Task: estimate the PBE+D3(BJ) result for CsAu (Pm-3m) (-3.6% uniaxial strain along [001], other dimensions held) (remark: doubtful).
Answer: average electron effective mass 0.23 m_0

Task: estimate the PBEsol result for marcasite-type As2Os (remark: doubtful).
Answer: average electron effective mass 0.81 m_0

Q: What does PBE give for C3Si2Ti (I-4m2, #119) (+1% biaxial strain in the (001) plane) (remark: doubtful)?
A: The average electron effective mass is 0.31 m_0.

Task: estimate the GLLB-SC result for Al2GaN3 (I-4m2, #119).
Answer: average electron effective mass 0.28 m_0